First-principles data

According to derived from the filling of voids (a learned potential's choice of filling), magnesium dichromate (C2, #5) (element: Li) has a capacity on filling it with Li of 108 mAh/g. At the r²SCAN level, CuInF₆ (P3̄1c, #163) shows a capacity on filling it with Li of 90 mAh/g and a mean voltage of filling it with Li of 5.35 V. At the derived from the filling of voids (a learned potential's choice of filling) level, VP₂O₇ (P2₁, #4) (element: Li) shows a capacity on filling it with Li of 116 mAh/g. At the r²SCAN+U level, MnVO4 (C2/c) (element: Li) shows a capacity on filling it with Li of 152 mAh/g. At the derived from the filling of voids (a learned potential's choice of filling) level, chromium dioxide (C2/m, #12) (element: Li) shows a capacity on filling it with Li of 63 mAh/g. According to r²SCAN+U, zircon-type yttrium chromate(V) has a capacity on filling it with Li of 64 mAh/g and a mean voltage of filling it with Li of 2.49 V. At the derived from the filling of voids (a learned potential's choice of filling) level, FeScNbO6 (P1) (element: Li) shows a capacity on filling it with Li of 90 mAh/g. At the r²SCAN+U level, FeInF₆ (R3̄, #148) shows a capacity on filling it with Li of 92 mAh/g and a mean voltage of filling it with Li of 3.25 V. According to r²SCAN+U, manganese(II) hexafluorotitanate (R3̄, #148) has a capacity on filling it with Li of 120 mAh/g and a mean voltage of filling it with Li of 2.47 V.